Computed values

Compound; Theory; C-C distance in the transition state (breaking bond) [Å]; Magnitude of the transition state's imaginary frequency (rigid slab) [cm-1]; Net Bader charge on the adsorbate in the transition state [e]; Zero-point correction to the forward barrier [eV]
step CHCHCC* → C₂H₂* + C2* on the (001) surface of η2-CuAl (b < c < a) with Al/Cu termination; rev-vdW-DF2; 2.10; 317; -3.01; -0.08